compound; space group; system; functional; remark; formation energy [eV]
tetragonal CaTi2Ir3; P4/mmm; neutral Ca self-interstitial (Ca_i), 54-atom supercell, referenced to the pure elements; r2SCAN; doubtful; 5.73
cubic BaSrCoWO6; F-43m; neutral O self-interstitial (O_i), 40-atom supercell, referenced to the pure elements; OFR2; "not the ground state; doubtful: it includes the strain energy of another functional's geometry"; 0.62
hexagonal BaPt2Au3; P6/mmm; neutral missing Pt atom (VPt), 36-atom supercell, referenced to the pure elements; r2SCAN; -; 0.25
trigonal Zr2In9; P-3; neutral missing In atom (VIn) (11-fold site), In-rich environment, 33 atoms per supercell; PET-OMat-S (machine-learned potential); -; 0.55
rhombohedral Pb3CdSe3Te; R3m; neutral Pb-on-Te antisite (PbTe), 32-atom supercell, referenced to the pure elements; PBEsol; -; 2.26
monoclinic BaGeAs2O8; C2/m; neutral missing O atom (VO) (site 2 of 3), 36-atom supercell, referenced to the pure elements; r2SCAN; doubtful: two programs disagree under PBEsol; 2.32
rhombohedral Mg2CdTeO6; R3; neutral missing Cd atom (VCd), 40-atom supercell, referenced to the pure elements; PET-OMat-S (machine-learned potential); -; 4.92
Cd3Ga2GeO8; Cm; neutral O vacancy (site 2 of 8), 28-atom cell, from the pure elements; SevenNet-l3i5 (machine-learned potential); -; 2.65
orthorhombic Cs2CdS2; Ibam; neutral S self-interstitial (S_i), 50-atom supercell, referenced to the pure elements; r2SCAN+D4; -; 0.15
cubic Fe15Co; Pm-3m; neutral missing Fe atom (VFe) (site 1 of 4), Co-rich environment, 32 atoms per supercell; r2SCAN; doubtful: it includes the strain energy of another functional's geometry; 2.02
orthorhombic ordered Hf0.25Zr0.25Ti0.5Si2; Pmm2; neutral missing Ti atom (VTi) (site 1 of 2), 48-atom supercell, referenced to the pure elements; PBEsol; -; 3.09
tetragonal Sr2AgZn4Ga3; P-4m2; neutral Ag-on-Ga antisite (AgGa) (5-fold site), 30-atom supercell, referenced to the pure elements; HSE06; doubtful: it includes the strain energy of another functional's geometry; 0.37
trigonal ordered PtS0.5Se1.5; P3m1; neutral missing S atom (VS), 24-atom supercell, referenced to the pure elements; r2SCAN+D3(BJ); -; 2.15
monoclinic ordered In0.25Al0.75P0.25As0.75; Pm; neutral missing As atom (VAs) (site 1 of 6), 32-atom supercell, referenced to the pure elements; PET-OMat-S (machine-learned potential); -; 2.61
trigonal RaCoO6At; P312; neutral At self-interstitial (At_i), 27-atom supercell, referenced to the pure elements; PBEsol; -; 3.00
tetragonal La2VIr4Si3; P-4m2; neutral missing Ir atom (Va_Ir) (site 2 of 3), 30-atom supercell, referenced to the pure elements; r2SCAN+D3(BJ); doubtful: it includes the strain energy of another functional's geometry; 2.90
hexagonal La3YO6; P-6m2; neutral missing O atom (VO), 30-atom supercell, referenced to the pure elements; PBEsol; -; 5.81
tetragonal MgRh2PdB; P4/mmm; neutral Pd-on-Rh antisite (PdRh), 30-atom supercell, referenced to the pure elements; r2SCAN+SOC; doubtful: it includes the strain energy of another functional's geometry; -0.40
orthorhombic ordered In0.25Al0.75As0.75Sb0.25; Amm2; neutral In-on-Sb antisite (InSb), 32-atom supercell, referenced to the pure elements; OFR2; doubtful: it includes the strain energy of another functional's geometry; 2.23
InSbCl6; P312; neutral Cl interstitial, 24-atom cell, from the pure elements; HSE06+D3(BJ); doubtful: it includes the strain energy of another functional's geometry; 1.28
orthorhombic Ca3Cu2O5; Immm; neutral missing Cu atom (VCu), 50-atom supercell, referenced to the pure elements; r2SCAN; -; 1.22
orthorhombic V3Al; Cmmm; neutral missing vanadium atom (Va_V) (next to 14 V), Al-rich environment, 36 atoms per supercell; PBEsol; -; 3.10
rhombohedral In4Ga2AlAs7; R3m; neutral missing In atom (VIn) (site 3 of 4), 56-atom supercell, referenced to the pure elements; AM05; doubtful: it includes the strain energy of another functional's geometry; 2.68
In2Al5P2As5; Cm; neutral P-on-In antisite (next to 4 As), 42-atom cell, from the pure elements; r2SCAN+D3(BJ); doubtful: it includes the strain energy of another functional's geometry; 2.41